When the Mo monovacancy on the mixed Mo–Si termination of C11b MoSi₂(103) (surface reconstruction not considered) is calculated with r2SCAN meta-GGA (remark: not checked against measurements; may include the magnetism of the slab's underside; uses lower magnetic states in which it wasn't relaxed; this ideal face wouldn't be stable in equilibrium; may not be converged with the cell's size), the effective formation energy (against the bulk, stoichiometric crystal at 300 °C) is -0.33 eV.